When an Al_Hf–V_O pair at the 180° domain wall lying in the (010) plane of the polar o-phase (Pca2₁) of Hf<sub>0.5</sub>Zr<sub>0.5</sub>O<sub>2</sub> (tetragonal displacement pattern kept, polar layers unshifted, cations ordered on alternate (001) planes, +1 charge state, defect at (x, y, z) = (0, 0, 0) and (-0.25, -0.25, 0.25) of the nonpolar parent cell, 3-fold O site, areal defect density 1/(53 Å²) on the wall) is calculated with LDA on r2SCAN+rVV10 geometries (remark: not checked against measurements; the wall slides freely from some places; uncorrected for its images' field, which can attract the wall), the defect–domain-wall binding energy (positive = attractive) is 1.221 eV.
We ran HSE06 on r2SCAN+rVV10 geometries on Ti in place of Ga at the 180° domain wall on (10-10) in wurtzite GaN (the zigzag inversion boundary IDB*, charge +1, one defect per 99 Å² of wall) (remark: not checked against measurements; uncorrected for its images' field, which can attract the wall) and found that its defect–domain-wall binding energy (positive = attractive) is 0.140 eV and its abs(ΔE) between the two domains is 0.001 eV.
When an Sc_Al–V_N pair at the 180° domain wall lying in the (11-20) plane of wurtzite AlN (armchair inversion domain wall, net defect charge +1, positions (0.333, 0.667, 0) and (-0.333, 0.333, 0) in the non-polar parent unit cell, 107 Å² of wall per defect pair) is calculated with r2SCAN+rVV10 (remark: not checked against measurements; uncorrected for its images' field, which can attract the wall), the defect–domain-wall binding energy (positive = attractive) is 0.294 eV and the abs(ΔE) between the two domains is 0.000 eV.
We ran PBEsol on r2SCAN+rVV10 geometries on a vacancy of O at the 180° domain wall on (010) in polar orthorhombic (Pca21) Hf0.5Zr0.5O2 (with the tetragonal pattern kept and the polar layers in register, cations ordered in planes that alternate along c, charge +1, defect at (0.25, 0.75, 0.25) of the non-polar parent's cell, 3-fold O site, one defect per 53 Å² of wall) (remark: not checked against measurements; the wall slides freely from some places; the wall is held partway through a step, so it depends on the defects' spacing; uncorrected for its images' field, which can attract the wall) and found that its defect–domain-wall binding energy (positive = attractive) is 0.125 eV.